Computed values

## gaseous tris(tert-butyl)aluminium (Al(tBu)3), Al atom (bonded to 3 C), molecule in vacuo
HSE06 ΔSCF on r²SCAN+rVV10 geometries results
remark: its lab check passed, but lacked some of these elements; its calibration, in a metal, may not carry over
Al 2p3/2 core ionization energy (vacuum-level reference, calibrated using one measured peak): 78.65 eV

## bare α-Al2O3(0001), surface Al atom (bonded to 3 O, and to O of the adsorbate; 0.5 Å above the adsorbate-free surface's top heavy atom) beside reacted EtCOOH (split into C3H5O2 (on Al) and H (on O)), coverage 0.73 per nm²
HSE06 ΔSCF on r²SCAN+rVV10 geometries results
remark: its calibration, in a metal, may not carry over; other products may be lower
EB(Al 2p3/2) (adsorbate-free surface E_vac = 0, calibrated to one experimental line): 78.70 eV

## bare Al(111), surface Al atom (bonded to 9 Al, and to Mo of the adsorbate; 0.1 Å above the adsorbate-free surface's top heavy atom; one of 3 alike) beside the adsorbed product of the step Mo(CO)6 → Mo(CO)5* + CO*, coverage 0.91 per nm²
PBEsol ΔSCF on r²SCAN+rVV10 geometries results
remark: its lab check passed, but had no case like this; the product may have lower forms
Al 2p3/2 core-level binding energy relative to EF (calibrated against one experimental peak): 72.81 eV
Al 2p3/2 core-level shift with respect to the substrate line: 0.17 eV

## bare NiAl(110) surface, surface Al atom (bonded to 6 Ni and 4 Al, and to O of the adsorbate; 0.1 Å above the adsorbate-free surface's top heavy atom; one of 2 alike) beside adsorbed atomic O, coverage 1.08 × 10¹⁴ cm⁻²
r²SCAN ΔSCF on r²SCAN+rVV10 geometries results
remark: its lab check passed, but had no case like this; its calibration, in a metal, may not carry over
Al 2p3/2 core-level binding energy relative to EF (calibrated against one experimental peak): 72.74 eV

## surface of dried amorphous SiO₂, with exposed Si atoms under strain and 1.4 free OH per square nanometre, Al atom (bonded to 2 C and Cl, and to O of the surface) of intact adsorbed AlMe2Cl, coverage 0.69 × 10¹⁴ cm⁻²
r²SCAN ΔSCF on r²SCAN+rVV10 geometries results
remark: its lab check passed, but had no case like this; one small patch, and a learned potential made the glass; the surface is metastable, as it has a lower form; its calibration, in a metal, may not carry over; at best metastable, as a reacted form is lower
EB(Al 2p3/2) (adsorbate-free surface E_vac = 0, calibrated to one experimental line): 79.78 eV

## partially F-terminated AlN(0001) (three F to every four top Al atoms), surface Al atom (bonded to F and 3 N; 1.7 Å below the adsorbate-free surface's top heavy atom; one of 3 alike) beside reacted AlCl3 (split into AlCl2 (on Al and F) and Cl (on Al)), coverage 1.00 × 10¹⁴ cm⁻²
HSE06 ΔSCF on r²SCAN+rVV10 geometries results
remark: its lab check passed, but had no case like this; the slab has an unscreened polarization field; the slab's own field lowers the top's lines by roughly 0.55 eV against the substrate's; its calibration, in a metal, may not carry over; other products may be lower
EB(Al 2p3/2) (adsorbate-free surface E_vac = 0, calibrated to one experimental line): 79.69 eV

## bare RuAl(110), surface Al atom (bonded to 6 Ru and 3 Al, and to Co of the adsorbate; level with the adsorbate-free surface's top heavy atom; one of 2 alike) beside intact adsorbed CoCp2, coverage 1.00 per nm²
RPBE ΔSCF on r²SCAN+rVV10 geometries results
remark: its lab check passed, but had no case like this; partly dissociated, with a bond stretched by over 18%; its calibration, in a metal, may not carry over; at best metastable, as a reacted form is lower
Al 2p3/2 core-level binding energy relative to EF (calibrated against one experimental peak): 72.15 eV